[r²SCAN on HSE06 geometries] monoclinic zirconium dioxide (P21/c), F replacing O next to Sc replacing Zr, charge +1, spin 1/2, on the O site with 3 Zr at a mean 2.09 Å, about C1 symmetry, nucleus: Zr with 7 O at 2.04 to 2.26 Å, 2.26 Å from the atom with the most spin (remark: the isotropic part lacks core polarization; in a test radical the isotropic part was over 25% off the all-electron value): axial ⁹¹Zr hyperfine coupling b (A∥ = a + 2b) = 0.47 MHz